Calculated properties

ωB97X-D3(BJ) predicts that gaseous TeHMe⁻ (doublet, in loosely held pieces, anion of: hydrido(methyl)tellurium) (remark: the ion is at best metastable) has a shortest Te-H distance of 1.661 Å and a Te-C distance of 4.253 Å.

ωB97X-D3(BJ) predicts that gaseous Et2S⁺ (doublet, cation of: diethyl sulfide) has a zero-point energy of 3.609 eV.

hybrid DFT (HSE06) gives B-for-S substitution in a freestanding 1T-phase HfS2 monolayer (remark: a shallow level, mostly set by the cell's size; depends on the cell's size; such values missed their lab check) a transition level above valence band (+1/0) of 1.87 eV, a transition level below conduction band (+1/0) of 0.31 eV and a transition level relative to the vacuum level (+1/0) of -5.18 eV.

HSE06 on r2SCAN geometries predicts that Si3Ge (P-4m2) at a substitutional Te doping level of 1.5×10²¹/cm³ (12.5% of Ge positions) (ordered alloy, periodic array of neutral dopants, at the undoped r2SCAN lattice, no spin-orbit coupling) (remark: not checked against measurements) has a band velocity relative to the undoped band's (corrected for the array's band folding, at the Fermi surface) of 0.96, a spectral weight kept by the unfolded band (at the Fermi surface) of 70 %, a share of the band on Te (at the Fermi surface) of 14 % and a share of the band on the replaced atom before doping (at the Fermi surface) of 4.4 %.

r2SCAN on r2SCAN+rVV10 geometries gives a freestanding (001)-oriented Hf0.5Zr0.5O2 thin film 6 cation layers thick, cut from the ferroelectric orthorhombic Pca2_1 phase (polar axis c, Hf and Zr in alternate planes, with 1 HF taken up on each face per 26 Å² cell, faces named by its polarization as cut) (remark: not checked against measurements; the film left that phase as it relaxed, and what it became depends on the search; sensitive to the arrangement of H) a vacuum level at the polarization's positive face minus that at its negative face of 0.00 eV.

DLPNO-CCSD(T)/CBS//B3LYP-D4 plus ωB97M-V/SMD solvation predicts that the aq. reaction forming Ta(O)(OH)2(NH2) plus Ta(O)(OH)2(OOH) from H2O2 plus Ta(O)(OH)2(NHTa(O)(OH)2) (undissociated molecules at 1 mol/L in pure water, no explicit solvent) (remark: checked against only a few measurements) has a Gibbs energy of reaction at 25 °C of -38.9 kJ/mol.

r2SCAN ΔSCF on r2SCAN+rVV10 geometries gives a surface Si atom (bonded to O and 3 N; 3.4 Å below the surface's top heavy atom; one of 3 alike) of amorphous Si2N2O with 1.7 NH2, 3.4 OH and 3.4 NH per nm² (remark: its lab check passed, but had no case like this; one small patch, and a learned potential made the glass; the surface is metastable, as it has a lower form) a core-level Si 2p3/2 binding energy (from the vacuum level, calibrated to one measured line) of 106.54 eV, a core-level Si 2p3/2 binding-energy shift (relative to the substrate's own line) of -0.12 eV, an initial-state part of the Si 2p3/2 shift (relative to the substrate's own line) of -0.11 eV and a final-state (screening) part of the Si 2p3/2 shift (relative to the substrate's own line) of -0.01 eV.

HISS predicts that V_O with added F near the a-Al2O3/a-InGaZnO4 interface (0.2 Å into the amorphous InGaZnO4 from interface 1) (remark: one site in one model; a lower structure may be missing; not checked against measurements) has a binding energy (positive if bound) relative to a free F atom (Fermi level at the VBM of amorphous InGaZnO4) of 2.21 eV and a binding energy (positive if bound) relative to a free F atom (Fermi level at mid-gap of amorphous InGaZnO4) of 3.99 eV.